{"formula": "rocksalt CsF (110) surface", "case": "t_film = 12.8 Å", "xc": "DFT-HSE06", "electron affinity [eV]": 0.8}
{"formula": "MgIn5", "case": "(10-10) film, about 10 Å thick ({11-20} on the underlying hexagonal axes)", "xc": "r²SCAN+D3(BJ)-ATM", "E_vac − E_F [eV]": 4.1}